Relaxed structures from a DFT study of randomly placed Mg atoms on Al sites in Al3Sc (Pm-3m); 5.8 per 100 lattice sites, or 8% of the Al sites

They can include metastable forms, forms that only their symmetry keeps from distorting, and reference structures, such as a clean host or a free molecule. Many lattices were held, and may come from another functional. Learned potentials proposed many of the starting structures, and made any amorphous part.

A periodic cell (144 Al, 12 Mg and 52 Sc atoms), relaxed in PBEsol with the lattice free:
208
Lattice="0.0025 8.1947 -12.295 0.0011 12.2939 8.1979 16.4146 0.0027 -0.0016" pbc="T T T"
Sc 4.109 8.193 -12.29
Sc 12.318 8.194 -12.286
Sc 16.414 8.204 -12.29
Al 12.317 10.26 -10.257
Al 2.045 8.193 -10.249
Al 6.153 8.171 -10.236
Al 10.271 8.199 -10.25
Al 14.368 8.203 -10.249
Al 4.084 10.229 -10.232
Al 8.238 10.24 -10.241
Al 16.407 10.241 -10.242
Al 2.029 6.148 -8.165
Al 10.278 6.137 -8.217
Al 6.171 6.173 -8.188
Al 14.355 6.164 -8.215
Sc 4.065 8.156 -8.198
Sc 8.255 8.165 -8.203
Sc 12.312 8.242 -8.234
Sc 16.414 8.208 -8.197
Al 2.056 10.239 -8.196
Mg 6.159 10.238 -8.2
Al 10.257 10.252 -8.195
Al 14.368 10.254 -8.197
Sc 0.005 12.285 -8.204
Sc 4.07 12.321 -8.199
Sc 8.246 12.32 -8.201
Sc 12.313 12.288 -8.194
Al 2.053 14.329 -8.194
Al 6.164 14.342 -8.172
Al 10.257 14.321 -8.181
Al 2.031 4.106 -6.157
Al 8.236 6.167 -6.162
Mg 12.32 6.151 -6.151
Al 14.361 8.222 -6.15
Al 4.088 10.226 -6.164
Al 8.225 10.239 -6.15
Al 12.313 10.235 -6.151
Al 16.414 10.24 -6.155
Al 2.05 12.285 -6.153
Al 6.164 12.306 -6.157
Al 6.177 16.396 -6.172
Al 6.184 4.111 -6.142
Al 4.099 6.178 -6.132
Al 16.388 6.164 -6.147
Al 2.041 8.188 -6.14
Al 6.162 8.187 -6.149
Al 10.273 8.214 -6.142
Al 10.256 12.285 -6.141
Al 14.368 12.276 -6.145
Al 0.037 14.328 -6.141
Al 4.11 14.33 -6.139
Al 8.206 14.336 -6.137
Al 12.273 14.319 -6.123
Al 2.047 16.398 -6.138
Al 10.261 16.388 -6.122
Mg 14.359 16.384 -6.149
Sc 4.104 4.097 -4.186
Sc 8.249 4.141 -4.177
Sc 4.144 16.428 -4.179
Sc 12.314 4.054 -4.06
Sc 16.38 4.099 -4.141
Al 2.039 6.155 -4.116
Al 6.16 6.163 -4.127
Al 10.281 6.162 -4.093
Al 14.355 6.153 -4.081
Sc 4.103 8.208 -4.091
Sc 8.212 8.197 -4.093
Sc 12.322 8.246 -4.057
Sc 16.407 8.205 -4.099
Al 2.058 10.224 -4.103
Al 6.164 10.237 -4.108
Al 10.24 10.237 -4.097
Al 14.375 10.259 -4.095
Sc 0.043 12.241 -4.097
Sc 4.107 12.247 -4.138
Sc 12.272 12.238 -4.09
Sc 8.207 12.287 -4.099
Al 2.059 14.334 -4.12
Al 6.16 14.334 -4.126
Al 10.251 14.332 -4.09
Mg 14.365 14.324 -4.082
Sc 0.049 16.434 -4.095
Sc 8.204 16.394 -4.101
Sc 12.237 16.432 -4.055
Al 6.164 18.447 -4.102
Al 14.365 18.443 -4.089
Al 2.07 18.466 -4.118
Al 10.246 18.452 -4.085
Sc 8.21 20.456 -4.055
Al 4.115 2.048 -2.05
Mg 2.06 4.095 -2.051
Mg 6.142 4.117 -2.051
Al 4.096 6.145 -2.058
Al 8.23 6.131 -2.057
Al 12.317 6.14 -2.071
Al 16.394 6.146 -2.052
Al 2.037 8.183 -2.06
Al 10.265 8.192 -2.062
Al 8.204 10.246 -2.059
Al 4.106 10.253 -2.057
Al 6.157 12.269 -2.054
Al 10.239 12.294 -2.051
Al 14.377 12.274 -2.053
Al 8.187 14.338 -2.051
Al 12.278 14.334 -2.074
Al 6.145 16.407 -2.05
Al 14.381 16.412 -2.073
Al 4.131 18.428 -2.051
Mg 8.214 2.048 -2.045
Al 12.304 2.054 -2.016
Al 16.401 2.059 -2.043
Al 10.242 4.116 -2.043
Al 14.379 4.098 -2.043
Al 6.156 8.189 -2.045
Al 14.378 8.193 -2.044
Al 0.003 10.233 -2.04
Al 12.314 10.25 -2.022
Al 2.063 12.272 -2.042
Al 0.024 14.332 -2.043
Mg 4.13 14.333 -2.048
Mg 2.073 16.417 -2.025
Al 10.23 16.388 -2.039
Al 8.203 18.426 -2.041
Al 12.311 18.456 -2.032
Al 16.401 18.457 -2.037
Sc 12.32 16.353 -0.051
Al 2.048 2.046 0.025
Al 14.358 2.05 0.003
Al 10.264 2.05 0.028
Sc 12.318 4.107 -0.007
Sc 16.381 4.098 0.036
Al 2.043 6.144 0.014
Al 10.272 6.146 -0.005
Al 14.368 6.147 0.002
Al 6.153 6.161 0.014
Sc 0.004 8.191 0.007
Sc 4.068 8.204 -0.042
Sc 8.243 8.191 -0.045
Sc 12.315 8.158 -0.039
Al 2.045 10.241 0
Al 6.165 10.232 -0.021
Al 14.37 10.248 -0.01
Al 10.262 10.252 -0.028
Sc 0.006 12.286 0.001
Sc 4.112 12.252 0.032
Sc 8.203 12.292 -0.005
Sc 12.309 12.337 -0.042
Al 2.057 14.34 0.028
Al 6.165 14.334 0.018
Al 10.243 14.346 -0.02
Al 14.372 14.336 -0.018
Sc 8.198 16.397 0.002
Sc 16.375 16.4 0.038
Al 6.159 2.046 0.051
Sc 4.102 4.098 0.075
Sc 8.24 4.137 0.078
Sc 4.151 16.436 0.088
Al 12.314 6.141 2.04
Al 16.408 6.142 2.046
Al 2.076 8.192 2.036
Al 10.246 8.176 2.031
Al 8.233 10.234 2.029
Al 0.02 10.251 2.044
Mg 12.293 10.253 2.033
Al 2.056 12.296 2.045
Al 6.162 12.275 2.047
Al 10.259 12.317 2.027
Al 14.361 12.331 2.046
Al 4.12 14.325 2.032
Al 8.213 14.34 2.042
Al 16.405 14.34 2.039
Al 12.305 14.353 2.035
Al 10.283 16.383 2.02
Al 14.338 16.374 2.047
Al 2.036 4.096 2.051
Al 6.159 4.132 2.067
Al 10.284 4.104 2.059
Al 14.352 4.102 2.057
Al 4.088 6.164 2.056
Al 8.229 6.17 2.064
Mg 6.157 8.201 2.056
Al 14.36 8.161 2.063
Al 4.088 10.232 2.058
Al 14.366 6.147 4.09
Sc 12.23 8.117 4.098
Sc 0.08 8.163 4.063
Sc 4.063 8.195 4.147
Sc 8.255 8.202 4.141
Al 6.156 10.244 4.111
Al 2.051 10.264 4.1
Al 10.278 10.256 4.111
Mg 14.365 10.261 4.094
Sc 0.039 12.335 4.097
Sc 4.104 12.297 4.087
Sc 8.217 12.258 4.057
Sc 12.272 12.382 4.132
Al 6.172 14.337 4.059
Al 14.369 14.335 4.111
Al 2.06 14.352 4.074
Al 10.241 14.356 4.077
Al 0.033 10.263 6.14
Al 4.115 10.277 6.135
Al 12.27 10.252 6.135
Al 6.158 12.29 6.142
Al 8.211 10.263 6.155
Al 2.063 12.317 6.152
Al 10.249 12.285 6.167
Al 14.369 12.323 6.157

A periodic cell (144 Al, 12 Mg and 52 Sc atoms), relaxed in PBEsol with the lattice free:
208
Lattice="-12.3023 -8.1913 -4.1138 -8.1974 4.1106 12.2994 -4.1124 12.2875 -8.194" pbc="T T T"
Al -14.374 4.101 -10.252
Al -12.303 6.129 -10.255
Al -10.238 8.193 -10.23
Al -14.383 2.057 -8.213
Sc -16.383 4.132 -8.203
Sc -12.324 4.097 -8.207
Al -10.238 6.121 -8.204
Al -14.354 6.165 -8.221
Sc -12.234 8.154 -8.234
Sc -8.201 8.187 -8.199
Al -6.147 10.232 -8.181
Al -12.34 -2.046 -6.151
Al -14.359 0.007 -6.157
Mg -10.283 0.016 -6.179
Al -16.403 2.055 -6.157
Al -12.341 2.058 -6.164
Al -18.473 4.106 -6.156
Al -10.262 4.091 -6.165
Al -16.442 6.134 -6.154
Al -12.281 6.137 -6.151
Al -8.204 6.147 -6.169
Al -14.361 4.106 -6.15
Mg -14.359 8.171 -6.149
Al -10.257 8.182 -6.146
Al -6.155 8.172 -6.146
Al -8.212 10.228 -6.133
Al -4.097 10.237 -6.141
Al -6.149 12.293 -6.13
Sc -8.162 0.011 -4.153
Sc -12.355 -4.133 -4.11
Mg -10.275 -2.052 -4.069
Al -14.364 -2.047 -4.103
Sc -16.404 0.009 -4.111
Sc -12.393 0.05 -4.068
Al -18.463 2.055 -4.116
Al -14.384 2.077 -4.105
Al -10.263 2.05 -4.111
Al -6.139 2.061 -4.135
Sc -16.418 4.103 -4.104
Sc -12.31 4.096 -4.106
Sc -8.197 4.142 -4.143
Sc -4.139 4.107 -4.066
Al -18.478 6.125 -4.105
Al -14.355 6.142 -4.079
Al -10.264 6.128 -4.098
Al -2.053 6.121 -4.075
Al -6.155 6.166 -4.097
Sc -8.243 8.148 -4.092
Sc -16.457 8.152 -4.108
Sc -12.259 8.188 -4.062
Sc -4.071 8.156 -4.093
Al -10.24 10.236 -4.089
Mg -6.161 10.234 -4.087
Sc -8.255 12.32 -4.092
Al -12.312 -6.156 -2.075
Al -14.388 -4.1 -2.073
Al -16.412 -2.038 -2.062
Al -12.372 -2.044 -2.053
Al -18.446 0.015 -2.077
Al -10.248 0.04 -2.06
Al -16.42 2.06 -2.067
Al -18.467 4.08 -2.058
Al -14.358 4.107 -2.062
Al -2.058 4.088 -2.059
Al -20.534 6.155 -2.052
Al -14.352 8.195 -2.07
Mg -16.442 10.255 -2.058
Al -8.228 14.328 -2.05
Al -10.266 -4.131 -2.042
Al -8.169 -2.014 -2.041
Al -14.389 0.02 -2.046
Mg -6.114 0.008 -2.035
Al -4.079 2.049 -2.046
Al -12.314 2.077 -2.05
Mg -8.203 2.08 -2.044
Al -10.257 4.118 -2.05
Al -6.156 4.128 -2.034
Al -16.396 6.15 -2.048
Al -12.305 6.144 -2.047
Al -8.207 6.135 -2.038
Al -4.112 6.148 -2.036
Al -18.475 8.173 -2.044
Al -10.25 8.196 -2.026
Al -6.156 8.179 -2.042
Al -12.289 10.249 -2.043
Al -8.225 10.236 -2.04
Al -10.275 12.294 -2.041
Al -14.379 -6.173 -0.012
Sc -16.402 -4.091 -0.007
Sc -12.396 -4.144 -0.043
Al -14.368 -2.035 -0.018
Mg -10.273 -2.049 -0.031
Al -6.134 -2.045 0.029
Sc -16.423 0.013 -0.012
Sc -4.051 0.001 0.045
Sc -12.347 0.052 -0.008
Al -2.058 2.039 -0.001
Al -18.457 2.075 -0.02
Al -14.366 2.065 -0.017
Al -10.258 2.063 0.015
Al -6.139 2.071 0.038
Sc -20.552 4.069 -0.011
Sc -16.375 4.077 -0.008
Sc -12.309 4.111 -0.005
Sc -8.204 4.149 0.042
Sc -4.098 4.107 -0.002
Al -22.566 6.149 -0.004
Mg -18.465 6.136 0.008
Al -14.356 6.148 -0.007
Al -10.261 6.157 0.005
Al -6.145 6.16 0.004
Sc -20.557 8.197 0.031
Sc -16.359 8.194 0.03
Sc -12.306 8.195 0.002
Sc -8.205 8.191 0.008
Al -18.449 10.219 0.043
Al -10.252 10.24 0.002
Al -14.344 10.262 0.031
Sc -12.27 12.298 0.039
Sc -8.222 12.293 0.005
Al -10.266 14.345 0.006
Sc -8.199 0.014 0.082
Al -14.365 -4.107 2.031
Al -12.352 -2.054 2.035
Al -16.414 -2.041 2.039
Al -18.471 0.015 2.028
Al -14.379 0.02 2.012
Al -6.129 0.004 2.04
Al -20.494 2.045 2.035
Al -16.413 2.066 2.023
Al -12.303 2.085 2.029
Al -8.201 2.081 2.048
Al -22.577 4.093 2.028
Al -18.466 4.082 2.05
Al -14.341 4.112 2.035
Al -20.543 6.149 2.047
Al -16.385 6.149 2.048
Al -12.302 6.151 2.042
Al -14.351 8.206 2.046
Al -12.306 10.25 2.048
Al -8.204 10.248 2.038
Al -8.169 -2.068 2.058
Al -10.262 0.024 2.058
Al -4.107 2.062 2.05
Al -10.258 4.121 2.054
Al -6.142 4.115 2.056
Al -8.196 6.165 2.056
Al -18.455 8.198 2.058
Al -10.255 8.201 2.054
Al -16.397 10.245 2.054
Al -14.343 12.309 2.055
Al -10.255 12.288 2.058
Al -12.303 14.355 2.061
Sc -16.409 -4.13 4.043
Al -14.366 -2.041 4.037
Sc -16.409 0.047 4.039
Sc -12.34 0.053 4.01
Al -18.445 -2.042 4.073
Al -10.247 -2.043 4.075
Sc -20.467 0.008 4.122
Sc -8.151 0.012 4.054
Al -18.459 2.069 4.068
Al -14.354 2.074 4.077
Al -10.246 2.068 4.073
Al -6.157 2.076 4.099
Sc -20.562 4.111 4.053
Sc -16.368 4.11 4.063
Sc -12.301 4.112 4.097
Sc -8.197 4.117 4.092
Al -18.465 6.157 4.068
Al -14.347 6.156 4.087
Al -10.249 6.159 4.077
Al -6.148 6.153 4.096
Sc -16.391 8.201 4.099
Sc -12.334 8.203 4.059
Sc -8.165 8.206 4.057
Al -10.266 10.235 4.075
Al -14.354 10.258 4.101
Sc -12.302 12.3 4.097
Al -18.456 -4.099 6.129
Al -20.496 -2.045 6.137
Mg -16.381 -2.035 6.13
Mg -10.238 0.021 6.137
Al -14.334 0.058 6.131
Al -16.376 2.046 6.131
Al -12.302 2.045 6.132
Al -8.184 2.062 6.141
Al -14.338 4.114 6.133
Al -10.231 4.115 6.131
Al -6.158 4.104 6.142
Al -16.388 6.168 6.136
Al -12.309 6.166 6.14
Al -8.177 6.157 6.146
Al -14.337 8.208 6.138
Mg -10.251 8.199 6.148
Al -12.324 10.245 6.142
Al -18.44 0.016 6.152
Sc -12.255 4.108 8.149
Al -18.456 -2.013 8.204
Sc -16.35 0.012 8.24
Al -14.339 2.076 8.183
Al -10.231 2.062 8.216
Sc -8.2 4.108 8.198
Al -10.243 6.162 8.214
Sc -12.322 0.048 8.271
Al -12.258 2.081 10.27
Al -10.251 4.112 10.25
Sc -8.197 4.108 12.297

A periodic cell (144 Al, 12 Mg and 52 Sc atoms), relaxed in PBEsol with the lattice free:
208
Lattice="-4.0915 12.3008 0.0003 0.0007 -0.0003 -16.4057 -16.3893 -4.108 0.0005" pbc="T T T"
Al -10.233 -2.056 -16.399
Sc -16.383 -0.008 -16.402
Sc -8.19 -0.004 -16.401
Sc -4.108 -0.004 -16.403
Al -14.324 2.044 -16.393
Al -10.226 2.041 -16.403
Al -6.152 2.056 -16.389
Al -2.052 2.054 -16.393
Sc -12.242 4.099 -16.373
Sc -4.109 4.128 -16.37
Al -18.442 6.147 -16.393
Al -10.232 6.148 -16.401
Al -6.157 6.143 -16.396
Al -14.32 6.15 -16.39
Al -2.053 6.156 -16.381
Sc -4.135 8.193 -16.372
Sc -16.382 4.098 -16.338
Al -16.412 -2.068 -14.363
Al -12.263 -2.058 -14.354
Al -14.325 0.023 -14.377
Al -10.224 -0.002 -14.371
Al -2.064 0.008 -14.369
Al -4.103 2.045 -14.364
Al -16.39 2.056 -14.363
Al -12.268 2.055 -14.375
Al -8.182 2.052 -14.355
Al -18.457 4.1 -14.363
Al -14.308 4.096 -14.369
Al -2.062 4.11 -14.368
Al -16.371 6.149 -14.382
Al -12.268 6.152 -14.353
Al -8.193 6.154 -14.351
Al -18.433 8.161 -14.376
Al -14.314 8.193 -14.371
Al -10.24 8.176 -14.351
Al -12.282 10.244 -14.359
Al -4.116 10.236 -14.373
Al -6.15 0.011 -14.347
Al -10.218 4.105 -14.349
Al -6.153 4.103 -14.346
Al -4.112 6.154 -14.336
Al -6.166 8.166 -14.34
Mg -8.201 10.23 -14.341
Mg -14.33 -2.067 -12.355
Sc -16.419 0.036 -12.384
Sc -16.377 4.136 -12.361
Sc -4.131 12.226 -12.351
Al -10.253 -2.057 -12.33
Sc -8.197 -0.005 -12.314
Sc -4.1 0.035 -12.281
Sc -12.243 0.069 -12.35
Al -2.035 2.049 -12.329
Al -14.333 2.054 -12.33
Al -10.218 2.062 -12.319
Al -6.153 2.051 -12.297
Sc -12.279 4.087 -12.32
Sc -8.19 4.101 -12.306
Sc -4.101 4.088 -12.31
Al -18.437 6.143 -12.32
Al -14.302 6.13 -12.316
Al -10.247 6.141 -12.301
Al -6.139 6.143 -12.287
Al -2.062 6.173 -12.325
Sc -16.337 8.109 -12.349
Sc -12.289 8.199 -12.304
Sc -8.203 8.155 -12.263
Sc -4.097 8.214 -12.313
Al -10.245 10.25 -12.284
Al -6.164 10.228 -12.287
Mg -16.383 -2.065 -10.259
Mg -12.285 -2.066 -10.258
Al -8.204 -2.045 -10.263
Al -10.23 0.015 -10.266
Al -6.156 0.004 -10.255
Al -12.297 2.049 -10.259
Al -8.196 2.036 -10.269
Al -4.086 2.043 -10.256
Mg -16.39 2.063 -10.259
Al -18.429 4.121 -10.261
Al -14.329 4.108 -10.252
Al -10.257 4.092 -10.273
Al -2.04 4.104 -10.286
Al -16.376 6.131 -10.251
Al -12.298 6.133 -10.263
Al -8.217 6.133 -10.253
Al -4.06 6.159 -10.264
Al -18.425 8.143 -10.257
Al -14.337 8.165 -10.266
Al -10.259 8.203 -10.251
Al -6.129 8.213 -10.258
Al -8.2 10.263 -10.274
Al -4.086 10.258 -10.257
Al -14.335 0.031 -10.25
Al -2.05 -0.024 -10.247
Al -6.141 4.074 -10.242
Sc -8.201 8.237 -8.252
Al -14.33 -2.068 -8.18
Al -10.243 -2.054 -8.189
Sc -16.435 -0.008 -8.165
Sc -12.246 0.029 -8.199
Sc -8.198 0.001 -8.203
Sc -4.108 -0.005 -8.203
Al -10.244 2.039 -8.209
Al -2.037 2.01 -8.185
Al -14.336 2.052 -8.2
Al -6.148 2.058 -8.222
Sc -16.383 4.138 -8.155
Sc -12.272 4.093 -8.197
Sc -8.267 4.059 -8.245
Sc -4.016 4.054 -8.237
Al -14.319 6.135 -8.2
Mg -6.136 6.147 -8.231
Al -18.423 6.152 -8.192
Al -10.243 6.155 -8.221
Al -2.055 6.176 -8.194
Sc -16.365 8.149 -8.165
Sc -12.319 8.198 -8.242
Sc -4.066 8.248 -8.198
Al -6.149 10.243 -8.2
Al -10.258 10.26 -8.224
Sc -4.09 12.256 -8.164
Al -12.275 -2.056 -6.152
Al -6.158 -0.005 -6.155
Al -16.399 2.043 -6.155
Al -10.225 4.098 -6.154
Mg -6.152 4.085 -6.155
Al -12.297 6.155 -6.154
Al -8.21 6.151 -6.154
Al -4.067 6.154 -6.17
Al -6.17 8.209 -6.164
Al -8.185 10.244 -6.16
Al -16.397 -2.072 -6.139
Al -8.218 -2.054 -6.149
Mg -14.332 -0.008 -6.127
Al -10.245 -0.007 -6.141
Al -2.053 -0.009 -6.145
Al -12.268 2.043 -6.14
Al -8.211 2.039 -6.145
Al -4.078 2.037 -6.136
Al -18.448 4.1 -6.14
Al -14.31 4.098 -6.144
Al -2.045 4.096 -6.138
Al -16.376 6.159 -6.132
Al -18.426 8.198 -6.13
Al -14.315 8.198 -6.142
Mg -10.249 8.206 -6.147
Al -4.097 10.253 -6.134
Sc -16.379 4.098 -4.166
Al -14.337 -2.059 -4.063
Al -10.24 -2.056 -4.085
Sc -16.426 -0.013 -4.063
Sc -12.246 -0.012 -4.054
Sc -8.203 -0.01 -4.096
Sc -4.106 -0.043 -4.127
Al -14.325 2.04 -4.092
Al -10.234 2.037 -4.085
Al -6.151 2.045 -4.103
Al -2.051 2.032 -4.105
Al -18.437 2.059 -4.118
Sc -12.245 4.097 -4.127
Sc -8.237 4.092 -4.061
Sc -4.057 4.135 -4.1
Al -14.329 6.146 -4.114
Al -6.156 6.144 -4.092
Al -18.437 6.151 -4.109
Al -10.236 6.161 -4.088
Sc -16.372 8.202 -4.094
Sc -12.323 8.2 -4.056
Sc -8.156 8.21 -4.053
Sc -4.137 8.201 -4.13
Al -10.252 10.244 -4.083
Al -6.14 10.256 -4.104
Sc -4.089 12.299 -4.093
Al -14.336 -0.005 -2.053
Al -6.154 -0.017 -2.054
Al -2.049 -0.015 -2.051
Mg -4.101 2.054 -2.054
Al -6.148 4.118 -2.059
Al -10.244 8.193 -2.059
Al -16.391 -2.064 -2.037
Al -12.291 -2.062 -2.036
Al -8.192 -2.048 -2.038
Al -10.227 -0.003 -2.031
Al -16.384 2.048 -2.039
Al -12.267 2.047 -2.039
Al -8.19 2.039 -2.042
Mg -18.431 4.097 -2.048
Mg -14.337 4.095 -2.047
Al -10.254 4.095 -2.036
Al -2.049 4.127 -2.022
Al -16.386 6.149 -2.047
Al -12.272 6.143 -2.041
Al -8.19 6.137 -2.049
Al -4.117 6.149 -2.041
Al -18.432 8.194 -2.044
Al -14.344 8.19 -2.033
Al -6.124 8.195 -2.042
Al -8.191 10.261 -2.038
Al -4.114 10.252 -2.047
Al -14.338 -2.06 0
Sc -12.279 -0.009 -0.003
Sc -0.004 -0.001 -0.002
Sc -8.198 4.101 0.001
Sc -16.377 8.2 0
Sc -12.278 8.198 -0.004
Sc -8.193 8.167 -0.04
Al -10.244 10.242 -0.01
Al -6.151 10.249 -0.012
